formula & space group & case & method & remark & result \\
\hline
Rb2TiMo3O12 & C2 & - & r2SCAN meta-GGA & - & modulus of elasticity in shear 9 GPa; E 22 GPa \\
WAs2Te2 & P3m1 & - & r²SCAN+rVV10 & - & computed Eg^dir 1.17 eV \\
Mo2O5 & Cmm2 & - & r²SCAN+U & - & bulk modulus 131 GPa \\
Cu2TiSe3 & Pmmn & - & r2SCAN meta-GGA & - & calculated density 5.04 g/cm3; energy above the convex hull of competing phases 8 meV atom⁻¹; cohesive energy 4.10 eV per atom \\
Tl2Sr2Pb2Mg3Ge4Se16 & I-42d & - & HSE06 hybrid DFT & - & computed band-gap energy 2.40 eV \\
CdZn2O3 & Imm2 & permittivity: HSE06 & an optimally tuned hybrid (PBE-based, from HSE06's permittivity) & - & tuned short-range exact-exchange mixing parameter 23.9 %; quadratic spread of the Wannier function used to tune the functional 1.65 Å² \\
ScAlCTe & P41 & - & r2SCAN meta-GGA & - & high-frequency relative permittivity 9.29; lowest Γ-point optical vibrational wavenumber 15 cm⁻¹; maximum phonon frequency ω_max at Γ (with NAC) 784 cm⁻¹; mean wavenumber of the polar vibrational modes 177 cm⁻¹ \\
PbCdSiS4 & P212121 & - & HSE06 hybrid DFT & - & computed band-gap energy 3.07 eV \\
CeSn7O16 & P-421m & NSP calculation & HSE06 hybrid DFT & - & atomic volume 12.4 A^3/atom \\
CoNiPt & P3112 & (0001) surface & r2SCAN meta-GGA & - & γ_surf 1.91 J/m2 \\
CdGe4Si4S & R3m & temperature: 300 & r2SCAN meta-GGA & - & max. principal κL (300 K, BTE, r2SCAN) 23.11 W/m·K; direction-averaged phonon thermal conductivity of the isotopically pure crystal at 300 K from the Boltzmann transport equation with r2SCAN 21.10 W/m·K; four-phonon contribution to the total scattering rate of heat-carrying phonons at 300 K (BTE, r2SCAN) 12.3 %; phonon mean free path at which the normalized cumulative κL reaches 0.5 (BTE with r2SCAN, T = 300 K) 72.5 nm; lattice contribution to the thermal conductivity along a at 300 K (Boltzmann transport, r2SCAN functional) 23.11 W/m·K; r2SCAN lattice thermal conductivity κL in the b direction at 300 K from the phonon Boltzmann equation 23.11 W/m·K \\
Li3SnGe2 & Cmcm & (111) surface & r²SCAN+rVV10 & perhaps lowered by a distortion & γ_surf 0.57 J/m2 \\
GaHf4Ge3Te4(001) surface & P-42m & - & r2SCAN meta-GGA & - & γ_surf 0.07 J/m2 \\
Ga4GeN5(231) surface & I-4 & - & r²SCAN+rVV10 & - & γ_surf 1.17 J/m2 \\
BaPt3Si & P4mm & - & DFT (PBEsol) & - & formation energy -0.82 eV per atom \\
Tl2SnSiTe4 & P21/c & - & HSE06 hybrid DFT & - & computed band-gap energy 1.34 eV \\
RbAg2Au3 & Cmmm & (221) surface & r2SCAN meta-GGA & - & γ_surf 0.65 J/m2 \\
Co2Cu & Immm & - & r2SCAN meta-GGA & - & formation energy 0.12 eV per atom \\
Cu3CoRh2O6 & C2/m & temperature: 300 & r²SCAN+U & - & maximum directional κL at 300 K from the r2SCAN+U phonon Boltzmann transport equation 55.30 W/m·K; κl,avg (300 K, isotopically pure, BTE, r²SCAN+U) 46.98 W/m·K; r2SCAN+U BTE 4ph share of heat-carrying phonon scattering at T = 300 K 17.6 %; Λ50 (r2SCAN+U phonon BTE, 300 K) 93.1 nm; κL along a at 300 K (BTE, r2SCAN+U) 43.03 W/m·K; lattice thermal conductivity along the b axis at 300 K (BTE, r2SCAN+U) 40.25 W/m·K \\
NaBeB3O6 & Pna21 & - & r2SCAN meta-GGA & - & high-frequency relative permittivity 2.33; lowest Γ-point optical vibrational wavenumber 60 cm⁻¹; maximum phonon frequency ω_max at Γ (with NAC) 1585 cm⁻¹; mean wavenumber of the polar vibrational modes 147 cm⁻¹ \\
Ba3HgAl2O5Te & P213 & - & r2SCAN meta-GGA & - & calculated density 5.91 g/cm3; cohesive energy 5.18 eV per atom \\
PdPb3Bi2 & P4/nmm & - & optB86b-vdW & - & computed band-gap energy 0.00 eV \\
Pb4HfS6 & R-3c & - & r²SCAN+rVV10 & - & formation energy -0.90 eV per atom \\
K6Na6WO6 & R-3 & - & r2SCAN meta-GGA & - & calculated density 2.27 g/cm3; energy above the convex hull of competing phases 92 meV atom⁻¹; cohesive energy 3.19 eV per atom; DOS at EF 0.21 per eV per atom \\
Mg4BeSi10O25 & P2/c & - & r2SCAN meta-GGA & - & high-frequency relative permittivity 2.23; lowest Γ-point optical vibrational wavenumber 61 cm⁻¹; maximum phonon frequency ω_max at Γ (with NAC) 1238 cm⁻¹ \\
HfGe2N4 & P-3m1 & - & r²SCAN+rVV10 & - & bulk modulus 122 GPa \\
Ag2CrIO6 & R3 & - & r2SCAN meta-GGA & - & phonon frequency with the largest IR intensity 452 cm⁻¹; IIR of the most intense line 2132 km/mol per formula unit; volume-normalised total infrared band strength 39.34 km/mol per Å³; relative contribution of the strongest band to the total infrared intensity 42 %; ω_max(Γ) without LO-TO splitting 636 cm⁻¹ \\
Ta3CrFe4Sb4 & P-43m & - & r2SCAN meta-GGA & - & net spin moment 0.08 μB/atom \\
BaOs2B2 & I4/mmm & double counting: fixed, kelvin: 600 & r²SCAN+DMFT at 600 K with a fixed double counting & - & share of the density of states projected onto magnetic ions at the poorer gap edge in dynamical mean-field theory (0 if there is no gap or a wide band sets it) 0.00 % \\
LiNi2O4 & Fd-3m & - & r2SCAN meta-GGA & the magnetic order is undecided & highest magnetic moment on any atom 0.49 Bohr magnetons; volume magnetization μ0M 0.00 T; magnitude of the spin polarisation of the Fermi-level density of states 0.00 % \\
SrPt2As2 & Pbcn & temperature: 300 & r2SCAN meta-GGA & - & lattice thermal conductivity along [001] at 300 K obtained by solving the BTE with r2SCAN force constants 4.62 W/m·K \\
ZnSb2 & P41212 & temperature: 600, bands: hse06, carriers: electrons, doping: 19 & phonons at Γ and the response to a field (r²SCAN+rVV10) & - & static relative permittivity supplied to AMSET 13.5; effective polar-optical-phonon (POP) energy 20 meV \\